Computed values

sublimation 1/2 Al2(OtBu)6(s) → AlC12H27O3(g), molecular crystal, space group P-1, 1 formula unit per primitive cell, hypothetical packing copied from the In analogue, an ordered model of a disordered crystal
functional: r2SCAN+rVV10//rev-vdW-DF2
remark: the same calculation in rev-vdW-DF2 missed its lab check on differences between like compounds
static sublimation energy (no vibrations): 218.1 kJ/mol
sublimation enthalpy at 298 K: 213.8 kJ/mol

solid Ga(tBu-dad)I2, molecular P21 phase with a 2-formula-unit primitive cell
functional: rev-vdW-DF2
remark: this method missed its lab check on differences between like compounds; this functional's sublimation energies depend on the pseudopotentials
static sublimation energy (no vibrations): 108.2 kJ/mol
sublimation enthalpy at 298 K (estimated as the static energy minus 2RT): 103.2 kJ/mol
energy to separate the crystal into unrelaxed molecules: 110.1 kJ/mol
energy change of a free molecule on relaxing from its shape in the crystal: -1.9 kJ/mol

solid C8H22Cl2Ge3N2 (SMILES [CH3][Ge]([CH3])([CH3])[N]1CC[N]([Ge]([CH3])([CH3])[CH3])[Ge]1([Cl])[Cl]), molecular crystal, space group Pbcn, 4 formula units per primitive cell, hypothetical packing copied from the Si analogue
functional: r2SCAN+rVV10//rev-vdW-DF2
remark: the same calculation in rev-vdW-DF2 missed its lab check on differences between like compounds
static sublimation energy (no vibrations): 107.3 kJ/mol
sublimation enthalpy at 298 K (estimated as the static energy minus 2RT): 102.3 kJ/mol

sublimation Zr2(C6H15NSi)2(NMe2)4(s) → Zr2(C6H15NSi)2(NMe2)4(g) (C6H15NSi has SMILES CC(C)(C)[Si](C)(C)[N-2]), molecular crystal, sp. gr. P21/c, Z(primitive) = 2
functional: r2SCAN+rVV10//rev-vdW-DF2
remark: the same calculation in rev-vdW-DF2 missed its lab check on differences between like compounds
static sublimation energy (no vibrations): 162.1 kJ/mol
sublimation enthalpy at 298 K: 158.9 kJ/mol

solid Zr(C14H25N2)2(NEt2)2 (C14H25N2 has SMILES CC(=NC1CCCCC1)[N-]C1CCCCC1), molecular crystal, sp. gr. P21/c, Z(primitive) = 4
functional: r2SCAN-D4//rev-vdW-DF2
remark: the same calculation in rev-vdW-DF2 missed its lab check on differences between like compounds
static sublimation energy (no vibrations): 159.0 kJ/mol
sublimation enthalpy at 298 K (estimated as the static energy minus 2RT): 154.1 kJ/mol
D4 dispersion part of the static sublimation energy: 120.2 kJ/mol

the sublimation Ag2(thd)2(PEt3)2(s) → Ag2(thd)2(PEt3)2(g), molecular crystal, space group P-1, 2 formula units per primitive cell
functional: r2SCAN+rVV10//rev-vdW-DF2
remark: the same calculation in rev-vdW-DF2 missed its lab check on differences between like compounds
static sublimation energy (no vibrations): 204.3 kJ/mol
sublimation enthalpy at 298 K (estimated as the static energy minus 2RT): 199.3 kJ/mol

solid W(C8H10)(CO)3 (C8H10 has SMILES Cc1cccc(C)c1), molecular crystal, space group P21/m, Z = 2 in the primitive cell, hypothetical structure based on the Cr analogue
functional: r2SCAN+rVV10//rev-vdW-DF2
remark: the same calculation in rev-vdW-DF2 missed its lab check on differences between like compounds
static sublimation energy (no vibrations): 121.2 kJ/mol
sublimation enthalpy at 298 K: 115.3 kJ/mol

solid Ga(C6H14PSe2)3 (C6H14PSe2 has SMILES CC(C)P(=[Se])([Se-])C(C)C), molecular crystal, sp. gr. P21/c, Z(primitive) = 4
functional: rev-vdW-DF2
remark: this method missed its lab check on differences between like compounds; the molecule's bonding changes as it leaves the crystal; this functional's sublimation energies depend on the pseudopotentials
static sublimation energy (no vibrations): 207.9 kJ/mol
sublimation enthalpy at 298 K (estimated as the static energy minus 2RT): 202.9 kJ/mol
energy to separate the crystal into unrelaxed molecules: 222.5 kJ/mol
energy change of a free molecule on relaxing from its shape in the crystal: -14.6 kJ/mol